bare Cu(111), trichloro(cyclopentadienyl)hafnium adsorbed on a full inhibitor layer of acetic acid (bound by AcOH → C2H3O2* + ½ H2; 6.7 per nm²), 1.48 nm² cell; r2SCAN+rVV10; shortest distance from the molecule's Cl to an inhibitor's H 2.97 Å; vertical position of the precursor's Hf atom relative to the topmost non-hydrogen atom of the unperturbed layer, positive above 3.9 Å; net Bader charge of the adsorbed molecule 0.01 e
amorphous Al$_2$O$_3$ with a surface F density of 7.2 nm⁻², reaction Hf(MeCp)2Me(OMe) → Hf(MeCp)2(OMe)* + Me* (Hf(MeCp)2Me(OMe) = methoxo(methyl)bis(methylcyclopentadienyl)hafnium), simulation cell cross-section 2.22 nm²; HSE06-D3(BJ)//r2SCAN+rVV10 (remark: r2SCAN+rVV10 missed its lab check on barriers; a lower path may exist; a structure isn't fully relaxed; one patch of a glass that a learned potential made; the slab has a lower form); E$_{TS}$ − E$_{IS}$, with the adsorbed state as initial state (IS) 1.76 eV; ΔE‡ relative to the separated reactants -0.56 eV
W (110), bare, reaction MoO2Cl2 → MoO2Cl* + Cl* at a full inhibitor layer of butanethiol (bound by BuSH → C4H9S* + ½ H2; 6.1 per nm²), less one molecule per cell,, 1.48 nm² surface unit cell, gas-phase pressure of 10 Pa; transition-state theory on optB88-vdW//r2SCAN+rVV10 (remark: not checked against measurements; from a constrained structure, not a true saddle; the adsorbed precursor is ionized, so this holds only at about one per cell; the inhibitors move aside, over an unknown barrier; the reference layer relaxed to a lower form; the top may be a constrained point on the way into the layer; with estimated vibrations); log10 of the net rate per site in s⁻¹ at 250 °C, ignoring competing reactions 4.2; log10 of the net rate per site in s⁻¹ at 400 °C, ignoring competing reactions 4.1; log10 of the net rate per site in s⁻¹ at 550 °C, ignoring competing reactions 4.0
amorphous HfO2 with 6.7 OH per nm², reaction O-[C3H9Si]* + Hf(OiPr)4 → O-Hf(OiPr)3* + [C3H9Si]OiPr (Hf(OiPr)4 = tetraisopropoxohafnium) at a full inhibitor layer of (dimethylamino)trimethylsilane (bound by SiMe3(NMe2) + H* → SiC3H9* + C2H7N; 2.5 per nm²), less one molecule per cell,, 1.19 nm² cell, gas at 10 Pa; transition-state theory on HSE06-D3(BJ)//r2SCAN+rVV10 (remark: not checked against measurements; an upper limit; one patch of a glass that a learned potential made; with estimated vibrations); log10 of the reaction probability at 250 °C 0.0